Simulation summary

| Crystal | System | Method | Distance from Li to Hf (the 2nd nearest Hf) [Å] | Stretching force constant between Li and Hf (the 2nd nearest Hf) [eV/Å²] |
|---|---|---|---|---|
| baddeleyite-type hafnium oxide | Li_{i}, charge +1 | r²SCAN | 2.58 | 4.4 |